First-principles data

When the (11-20) surface of WRu (space group R-3m) (4.1 Å film) is calculated with DFT (PBEsol), the mean NN distance is 2.500 Å, the film thickness t from the outermost nuclear positions is 2.450 Å and the shortest nearest-neighbor distance is 2.392 Å.